| Crystal | Theory | Remark | Binding energy (at its deepest site, against the free atom, positive if bound) [eV] | Energy relative to the free atom (at the transition state for passing through) [eV] | Energy relative to an adatom on the pristine sheet (at its deepest site) [eV] | Energy relative to an adatom on the pristine sheet (at the transition state for passing through) [eV] |
|---|---|---|---|---|---|---|
| one Cu atom on substrate-free graphene with a hexagonal six-atom vacancy whose 6 undercoordinated edge atoms are exchanged for O | rev-vdW-DF2 on r2SCAN+rVV10 geometries | the same calculation in r2SCAN+rVV10 missed its lab check | 0.43 | -0.07 | -0.04 | 0.31 |